DFT results

compound & space group & theory & remark & result \\
\hline
NiRh2 & Immm & r2SCAN meta-GGA & - & absorption of a small sphere in water (400 to 700 nm) 8.4 μm²/μm³; absorption of a small sphere in water (700 to 1350 nm) 1.9 μm²/μm³ \\
C30H32N2 & P-1 & r2SCAN with spin–orbit coupling & - & valence spin splitting 0.00 meV; valence spin splitting coefficient α 0.00 eV Å; conduction spin splitting 0.00 meV; conduction spin splitting coefficient α 0.00 eV Å \\
RhBr3 & C2/m & r2SCAN with spin–orbit coupling & - & valence spin splitting 0.00 meV; valence spin splitting coefficient α 0.00 eV Å; conduction spin splitting 0.00 meV; conduction spin splitting coefficient α 0.00 eV Å \\
PrMoO4Cl & P2_1/c & r2SCAN shifted to the HSE06 gap & 4f levels left out & onset of direct absorption at 1 per μm 4.52 eV; calculated onset above band gap 0.48 eV; onset of direct absorption at 10 per μm 4.88 eV; direct absorption at 589 nm 0.00 per μm; efficiency of an ideal solar cell 0.5 μm thick by direct absorption 0.0 % \\
Ba2NiRhZn6 & R-3m & r2SCAN meta-GGA & metallic, and in good metals electrons carry most of the heat & bulk over shear modulus 2.54; longitudinal sound speed 3.72 km/s; transverse sound speed 1.89 km/s; mean sound speed 2.12 km/s; Debye temperature 228 K; minimum lattice thermal conductivity 0.54 W/(m K) \\
LaMgAgGa & F-43m & r2SCAN meta-GGA & - & formation energy -0.41 eV/atom \\
VP2O7 & P-1 & r2SCAN+U & - & Curie temperature 12 K; mean field temperature 19 K; Curie Weiss temperature 19 K; magnon bandwidth 15 meV; spin wave stiffness 33 meV Å²; exchange stiffness 0.10 pJ/m \\
BaS2 & C2/c & r2SCAN+rVV10 shifted to the HSE06 gap & - & calculated onset above band gap 0.22 eV; onset of direct absorption at 10 per μm 3.22 eV; direct absorption at 589 nm 0.00 per μm; efficiency of an ideal solar cell 0.5 μm thick by direct absorption 4.9 % \\